Calculated properties

When scandium incorporated on the plutonium sublattice in plutonium(III) hydride (space group No. 164) (1 in 12) is calculated with HSE06 (remark: doubtful), the mean density of states in a window of roughly ±0.4 eV centred on E_F is 0.005 states/eV per atom, the net μ_spin per cell is 5 Bohr magnetons and the maximum site-projected spin moment is 4.249 Bohr magnetons. We ran r²SCAN+SOC on neutral antisite palladium on the gold sublattice in Pd5Au2Cu intermetallic (space group No. 139) (32-atom cell) and found that its mean density of states in a window of roughly ±0.4 eV centred on E_F is 1.047 states/eV per atom. When neutral hydrogen in an interstitial position in Mg3Pd12Ag intermetallic (space group No. 123) (32-atom cell) is calculated with r²SCAN, the mean density of states in a window of roughly ±0.4 eV centred on E_F is 0.788 states/eV per atom. We ran PBEsol on chromium incorporated on the niobium sublattice in MAX-phase niobium gallium carbide (1 in 16) and found that its mean density of states in a window of roughly ±0.4 eV centred on E_F is 0.437 states/eV per atom. We ran HSE06 on HfRhPtZn intermetallic (space group No. 119) and found that its mean density of states in a window of roughly ±0.4 eV centred on E_F is 0.232 states/eV per atom. When TaPt4 intermetallic (space group No. 12) is calculated with r²SCAN, the mean density of states in a window of roughly ±0.4 eV centred on E_F is 0.931 states/eV per atom. When Hf2CrMn3 (space group R-3m) is calculated with MS-PBEl (remark: doubtful), the mean density of states in a window of roughly ±0.4 eV centred on E_F is 0.737 states/eV per atom, the spin polarisation of the electronic states near the Fermi level is 6.20 % and the maximum site-projected spin moment is 1.762 Bohr magnetons. When neutral antisite cobalt on the hafnium sublattice in HfFeCo4 intermetallic (space group No. 216) (24-atom cell) is calculated with r²SCAN, the mean density of states in a window of roughly ±0.4 eV centred on E_F is 0.902 states/eV per atom, the spin polarisation of the electronic states near the Fermi level is -60.11 %, the net μ_spin per cell is 38.8 Bohr magnetons and the maximum site-projected spin moment is 3.167 Bohr magnetons.